DFT results

In-Ga-O in the amorphous phase (In:Ga at. ratio 2:1), O atom (bonded to 3 In and 1 Ga; 2.89 Å from the defect) at interstitial H (charge -1; as H on metal; nearest metals In at 1.8 Å, In at 2.2 Å, In at 2.5 Å, In at 3.0 Å and In at 3.2 Å) by DFT (r2SCAN) (remark: such values missed their lab check; a learned potential made the glass; usually not the lowest form at this charge; includes a lasting rearrangement of the glass) => ¹⁷O quadrupolar coupling constant C_Q 4.47 MHz, EFG tensor asymmetry 0.15
F/NH-terminated β-Si3N4(0001) (6.0 F/nm², 6.0 NH/nm²), etch step (*N)2(*NH)SiF + HF(g) → (*N)2SiF2···*NH2 (HF adding across the Si-N back bond (to *NH)), simulation box with 1.50 nm² in-plane area by HSE06-D3(BJ)//r2SCAN+rVV10 with a CCSD(T) cluster correction (remark: r2SCAN+rVV10 missed its lab check on barriers) => ΔE‡ relative to the adsorbed reactants 1.39 eV, transition-state energy minus the sum of the isolated reactant energies 1.21 eV, back-reaction barrier 0.87 eV
elementary step CH2CH* + * → CH2C* + H* on RuAl(100) with Al termination by harmonic transition-state theory on rev-vdW-DF2 (remark: this method missed its lab check on barriers) => log10(k_f/s⁻¹) at 200 °C 2.7, log10(k_f/s⁻¹) at 300 °C 4.3, log10(k_f/s⁻¹) at 400 °C 5.4, log10 of the reverse rate constant in s⁻¹ at 300 °C, per site at unit coverages 10.5
the gas-phase reaction Sn(OEt)4 + H2O → Sn(OH)(OEt)3 + EtOH by transition-state theory on CCSD(T)//PBE0-D3(BJ) (remark: not checked against measurements; the saddle lies below the separated products; the reactants first form a complex; the barrier from the reactants' complex may be much higher) => log10 of the rate per molecule in s⁻¹ at a co-reactant partial pressure of 100 Pa and 200 °C 2.4, log10 of the rate per molecule in s⁻¹ at a co-reactant partial pressure of 100 Pa and 300 °C 2.4, log10 of the rate per molecule in s⁻¹ at a co-reactant partial pressure of 100 Pa and 400 °C 2.3
gas-phase reaction HfCp(NH2)3 → HfCp(NH2)2 + NH2 by CCSD(T)//PBE0-D3(BJ) (remark: not checked against measurements) => reaction enthalpy for bond cleavage at 298 K 425.8 kJ/mol
second intermediate in the aqueous cleavage of the Si-O bond of Si(OH)3-OGa(OH)2(H2O) (a cluster model of a silicate of Ga) by HF with H3O⁺, 3 further explicit waters, etchant at 1 mol/L, its parts already together, associative path; at this point: adduct by B3LYP-D4/C-PCM => Si(central)–O(leaving) bond length 1.615 Å, Si-F bond length (entering group) 1.726 Å, ∠(new ligand–central atom–leaving group) 95 °
cubic ScAl [Pm-3m, No. 221], aluminum interstitial by r2SCAN + dilute-defect thermodynamics (remark: not checked against measurements; a host atom left its site as it relaxed; may not be converged with the cell's size; may depend on the cell's size) => effective E_f of the defect in stoichiometric material at low T 3.64 eV
rutile MgF2 [P42/mnm, No. 136], tungsten-for-magnesium substitution by G₀W₀@r2SCAN + r2SCAN relaxation energies (remark: spin-orbit coupling matters here, and is left out; less sure for a partly filled d or f shell; an unsure finite-size correction; the carriers may be the host's own; a charge may not be stable; the host's gap may be too narrow; not converged with the cell's size; not checked against measurements) => (4+/3+) CTL above the VBM 1.78 eV
α-quartz SiO2 [P3221, No. 154], zinc-for-silicon substitution, charge -1, spin 1/2, about C2 symmetry, nucleus: O with 2 Si at 1.60 to 1.62 Å, 2.59 Å from the atom with the most spin, mean of 2 alike by hybrid DFT (HSE06) => ¹⁷O hyperfine coupling (A_xx + A_yy + A_zz)/3 -5.44 MHz, ¹⁷O anisotropic hfi parameter (A∥ − a)/2 -1.89 MHz, ¹⁷O quadrupole coupling constant -5.27 MHz, asymmetry parameter of the electric-field-gradient (EFG) tensor 0.21, atomic spin population (Voronoi partitioning) 0.010 electrons, spin-up minus spin-down s occupation in the atom's PAW sphere 0.001 electrons
a-InGaZnO4 (cooled at 270 K/ps) with interstitial Cl, E_F = E_CBM, with respect to ½Cl2, site geometry at charge -1: chloride ion, d(Cl–In) = 2.58 and 2.71 Å by HISS (remark: a learned potential made the glass; not checked against measurements; one site in one model) => defect formation energy, q = -1 -2.06 eV
Cu3Pt [Pm-3m], antiphase boundary on (111), with a shift of 1/2[1-10] by PBEsol on r2SCAN geometries (remark: the same calculation in r2SCAN missed its lab check) => planar fault energy 54.9 mJ/m²
neutral S atom interacting with a neutral Te atom in vacuum, state: lowest found, energy reference: free atoms by scalar-relativistic CCSD(T) (remark: not checked against measurements) => interatomic potential at 1.6 Å 8.910 eV, interatomic potential at 1.8 Å 0.665 eV, interatomic potential at 2 Å -2.515 eV, interatomic potential at 2.2 Å -3.339 eV